Within rev-vdW-DF2//r2SCAN+rVV10, CF3 adsorbate on a bare silicon (100) substrate, p(2×2) buckled-dimer surface (coverage 0.85 per nm², intact) (remark: the same calculation in r2SCAN+rVV10 missed its lab check; at best metastable, as a reacted form is lower in r2SCAN+rVV10) is found to have an adsorption energy (negative if bound) of -2.79 eV.
Within HSE06-D3//r2SCAN+rVV10, B2H6 adsorbed on α-cristobalite SiO2(101) with 4.9 Si-CH3 per nm² (coverage 0.61 per nm², intact) (remark: not checked against measurements) is found to have an adsorption energy (negative if bound) of -0.26 eV.
HCHO adsorbed on hydroxylated monoclinic HfO2(-111), with 2.3 terminal OH and 2.3 bridging OH per nm² (coverage 0.76 per nm², intact) was studied in HSE06-D3//r2SCAN+rVV10 (remark: not checked against measurements; a bond of the surface opens), where its adsorption energy (negative if bound) equals -1.52 eV.
Within r2SCAN+rVV10, SiH3(NEt2) adsorbed on Ru(0001), with a full layer of H in fcc hollows (coverage 0.99 per nm², intact) (remark: not checked against measurements) is found to have an adsorption energy (negative if bound) of -0.76 eV.
Within r2SCAN+rVV10, Ge(OEt)4 adsorbed on hydroxylated α-Al2O3(0001), with 15.3 bridging OH per nm² (coverage 0.73 per nm², intact) (remark: not checked against measurements) is found to have an adsorption energy (negative if bound) of -1.16 eV.
Within RPBE-D3//r2SCAN+rVV10, SiCl4 on Si0.5Ge0.5(100) where every dimer has OH on its Si atom and H on its Ge atom, these alternating sides along the row (coverage 0.82 per nm², intact) (remark: not checked against measurements; one random arrangement of the alloy) is found to have an adsorption energy (negative if bound) of -0.37 eV.
Within rev-vdW-DF2, SiF4(ads) on clean Mo(110) (coverage 0.89 per nm², intact) (remark: the same calculation in r2SCAN+rVV10 missed its lab check; at best metastable, as a reacted form is lower in r2SCAN+rVV10) is found to have an adsorption energy (negative if bound) of -0.37 eV.
SiH3(NMe2) adsorbed on bare Ge(100), with buckled dimers (p(2×2)) (coverage 0.78 per nm², intact) was studied in HSE06-D3//r2SCAN+rVV10 (remark: the same calculation in r2SCAN+rVV10 missed its lab check), where its adsorption energy (negative if bound) equals -1.55 eV.
CH3 on Si-terminated Mo5Si3(110) was studied in RPBE//rev-vdW-DF2 (remark: the same calculation in rev-vdW-DF2 missed its lab check), where its adsorption energy E_ads (negative = bound) equals -1.79 eV and its formation energy w.r.t. CH4(g) + H2(g) equals 0.58 eV.